CoCu4Sn (space group F-43m) by HSE06 (remark: not the ground state) => mean atomic volume 14 A^3/atom
Hf4ZnGa (space group I422) by PBEsol => mean atomic volume 19 A^3/atom
WPt8 (space group I4/mmm) by PET-OMat-S (machine-learned potential) => VRH shear modulus G 78.19 GPa, VRH Young's modulus 212.6 GPa, elastic modulus C11 361.6 GPa, elastic modulus C12 174.2 GPa, elastic modulus C13 219.0 GPa, elastic modulus C33 325.5 GPa
IrSnSe4 (space group C2/m), (100) biaxial strain, ε = +0.8% by r2SCAN => near-Fermi-level density of states (DOS, window half-width ≈ 0.2 eV) 0.622 states/eV per atom
NaVOBr3Cl (space group P1) by r2SCAN (remark: doubtful) => hole conductivity effective mass (directional harmonic mean) 1.366 mₑ
RbCdSbCl6 (space group P312) by PBEsol => low-frequency dielectric constant 11
CdInSbSe (space group R3m) by PBEsol (remark: without LO-TO splitting) => highest-frequency Γ mode without LO–TO splitting 186 cm-1
LuTi2TaO8 (space group I-4m2) by r2SCAN (remark: doubtful) => hole conductivity effective mass (directional harmonic mean) 1.803 mₑ
Ta2V3Mn (space group R-3m) by SG4 => near-Fermi-level density of states (DOS, window half-width ≈ 0.2 eV) 0.458 states/eV per atom
Ba2SrZnS4 (space group Cmmm) by r2SCAN => electron band mass 0.27 mₑ
ScInAl2N4 (space group P-4m2), at 15 GPa by PET-OMat-S+D3(BJ) (machine-learned potential) => min. optical phonon freq. at Γ (imag. as negative) 104.2 cm-1, mean phonon thermal conductivity κph at a temperature of 300 K 56.29 W/(m K), κL (⊥ c, 300 K) 75.58 W/(m K), lattice thermal conductivity κL along c at 300 K 17.70 W/(m K), direction-averaged lattice contribution to the thermal conductivity at 300 K with every element isotopically pure 56.47 W/(m K)
MgAlB4 (space group P6/mmm), 2/2 SL by PBEsol => mean atomic volume 9 A^3/atom